First-principles data

We ran hybrid DFT (HSE06) on SnCa3(10-10) (P6_3/m) (12.4 Å thick film) and found that its density of states within about 0.2 eV of the Fermi level is 0.320 states/eV per atom. We ran BEEF-vdW on the (100) surface of BaZn2Si2 (I4/mmm) (4.4 Å film) and found that its density of states within about 0.2 eV of the Fermi level is 0.367 states/eV per atom. When a thin film exposing the (001) face of AlCuV (≈8 Å thick, Cu → Ag substitution at the outermost Cu sites) is calculated with DFT (r2SCAN), the density of states within about 0.2 eV of the Fermi level is 0.624 states/eV per atom. We ran TM on CuNiMg4(101) (P4/mcc) (6.0 Å thick film) and found that its density of states within about 0.2 eV of the Fermi level is 0.565 states/eV per atom. We ran WC on Zn3Au2Ni (P4/mmm) and found that its density of states within about 0.2 eV of the Fermi level is 0.354 states/eV per atom. When the (100) surface of V5Al3 (I-4m2) (5.5 Å film) is calculated with WC, the density of states within about 0.2 eV of the Fermi level is 1.127 states/eV per atom. We ran DFT (r2SCAN) on AlIr8(001) (I4/mmm) (5.8 Å thick film) and found that its density of states within about 0.2 eV of the Fermi level is 1.286 states/eV per atom. When a (110) film of V2MoMn (about 8 Å thick, with Hf for the outermost Mn) is calculated with hybrid DFT (HSE06), the density of states within about 0.2 eV of the Fermi level is 0.689 states/eV per atom. We ran DFT (r2SCAN) on ZnMo2Ti3(101) (P4/mmm) (9.0 Å thick film) (remark: doubtful: the average over energy may be far from the value at the Fermi level itself, and can even change the other way) and found that its density of states within about 0.2 eV of the Fermi level is 1.037 states/eV per atom. We ran hybrid DFT (HSE06) on ZnW2Ti3(110) (P4/mmm) (4.5 Å thick film) and found that its density of states within about 0.2 eV of the Fermi level is 0.944 states/eV per atom. We ran DFT-PBEsol on Hf2Se3(010) (C2/c) (22.3 Å thick film) and found that its density of states within about 0.2 eV of the Fermi level is 0.472 states/eV per atom. When AuV8(110) (I4/mmm) (12.5 Å thick film) is calculated with DFT (r2SCAN), the density of states within about 0.2 eV of the Fermi level is 1.252 states/eV per atom.